Calculations on AlBa₂GeP in No. 11 (absolute temperature 600 K) with r2SCAN+rVV10 yield an upper cut-off frequency enclosing 50% of the integrated spectral thermal conductivity κ(ω) for 100 nm grains of 46 1/cm and an upper cut-off frequency enclosing 90% of the integrated spectral thermal conductivity κ(ω) for 100 nm grains of 116 1/cm.
Calculations on AlPtMnTi in No. 216 (absolute temperature 300 K) with r2SCAN meta-GGA yield an upper cut-off frequency enclosing 50% of the integrated spectral thermal conductivity κ(ω) for 100 nm grains of 99 1/cm and an upper cut-off frequency enclosing 90% of the integrated spectral thermal conductivity κ(ω) for 100 nm grains of 287 1/cm.
Calculations on InCrB₂O₆ in No. 148 (absolute temperature 600 K) with r2SCAN+U yield an upper cut-off frequency enclosing 50% of the integrated spectral thermal conductivity κ(ω) for 100 nm grains of 112 1/cm and an upper cut-off frequency enclosing 90% of the integrated spectral thermal conductivity κ(ω) for 100 nm grains of 293 1/cm.
With r2SCAN meta-GGA, we obtain for HgAl2S4 in Fd-3m (at 300 K) an upper cut-off frequency enclosing 50% of the integrated spectral thermal conductivity κ(ω) for 100 nm grains of 133 1/cm and an upper cut-off frequency enclosing 90% of the integrated spectral thermal conductivity κ(ω) for 100 nm grains of 242 1/cm.
With r2SCAN meta-GGA, we obtain for RuCaO₄ in No. 60 (absolute temperature 600 K) an upper cut-off frequency enclosing 50% of the integrated spectral thermal conductivity κ(ω) for 100 nm grains of 69 1/cm and an upper cut-off frequency enclosing 90% of the integrated spectral thermal conductivity κ(ω) for 100 nm grains of 279 1/cm.
Calculations on BiSeI in No. 62 (absolute temperature 600 K) with r2SCAN+rVV10 yield an upper cut-off frequency enclosing 50% of the integrated spectral thermal conductivity κ(ω) for 100 nm grains of 30 1/cm and an upper cut-off frequency enclosing 90% of the integrated spectral thermal conductivity κ(ω) for 100 nm grains of 84 1/cm.
With r2SCAN meta-GGA, we obtain for Zn₄KSbO₇ in No. 186 (absolute temperature 600 K) an upper cut-off frequency enclosing 50% of the integrated spectral thermal conductivity κ(ω) for 100 nm grains of 69 1/cm and an upper cut-off frequency enclosing 90% of the integrated spectral thermal conductivity κ(ω) for 100 nm grains of 162 1/cm.
Calculations on RbScS2 in R-3m (at 600 K) with r2SCAN meta-GGA yield an upper cut-off frequency enclosing 50% of the integrated spectral thermal conductivity κ(ω) for 100 nm grains of 82 1/cm and an upper cut-off frequency enclosing 90% of the integrated spectral thermal conductivity κ(ω) for 100 nm grains of 245 1/cm.
With r2SCAN meta-GGA, we obtain for Ba₃P₄O₁₃ in No. 2 (absolute temperature 300 K) an upper cut-off frequency enclosing 50% of the integrated spectral thermal conductivity κ(ω) for 100 nm grains of 50 1/cm and an upper cut-off frequency enclosing 90% of the integrated spectral thermal conductivity κ(ω) for 100 nm grains of 490 1/cm.
With r2SCAN meta-GGA, we obtain for Ti₂Tb₂O₅S₂ in No. 139 (absolute temperature 600 K) an upper cut-off frequency enclosing 50% of the integrated spectral thermal conductivity κ(ω) for 100 nm grains of 87 1/cm and an upper cut-off frequency enclosing 90% of the integrated spectral thermal conductivity κ(ω) for 100 nm grains of 372 1/cm.
With r2SCAN+U, we obtain for Ba2V(BO3)2 in C2/m (at 600 K) an upper cut-off frequency enclosing 50% of the integrated spectral thermal conductivity κ(ω) for 100 nm grains of 77 1/cm and an upper cut-off frequency enclosing 90% of the integrated spectral thermal conductivity κ(ω) for 100 nm grains of 259 1/cm.
Calculations on rosiaite-type SrSb₂O₆ (absolute temperature 300 K) with r2SCAN meta-GGA yield an upper cut-off frequency enclosing 50% of the integrated spectral thermal conductivity κ(ω) for 100 nm grains of 88 1/cm and an upper cut-off frequency enclosing 90% of the integrated spectral thermal conductivity κ(ω) for 100 nm grains of 299 1/cm.
Calculations on K2PtC2 in P-3m1 (at 300 K) with r2SCAN meta-GGA yield an upper cut-off frequency enclosing 50% of the integrated spectral thermal conductivity κ(ω) for 100 nm grains of 72 1/cm and an upper cut-off frequency enclosing 90% of the integrated spectral thermal conductivity κ(ω) for 100 nm grains of 455 1/cm.
With r2SCAN meta-GGA, we obtain for SnCdCu₂Se₂S₂ in No. 5 (absolute temperature 300 K) an upper cut-off frequency enclosing 50% of the integrated spectral thermal conductivity κ(ω) for 100 nm grains of 36 1/cm and an upper cut-off frequency enclosing 90% of the integrated spectral thermal conductivity κ(ω) for 100 nm grains of 77 1/cm.
Calculations on TiNa₂O₃ in No. 15 (absolute temperature 600 K) with r2SCAN meta-GGA yield an upper cut-off frequency enclosing 50% of the integrated spectral thermal conductivity κ(ω) for 100 nm grains of 97 1/cm and an upper cut-off frequency enclosing 90% of the integrated spectral thermal conductivity κ(ω) for 100 nm grains of 425 1/cm.
With r2SCAN meta-GGA, we obtain for CuScZrS4 in Imma (at 600 K) an upper cut-off frequency enclosing 50% of the integrated spectral thermal conductivity κ(ω) for 100 nm grains of 53 1/cm and an upper cut-off frequency enclosing 90% of the integrated spectral thermal conductivity κ(ω) for 100 nm grains of 149 1/cm.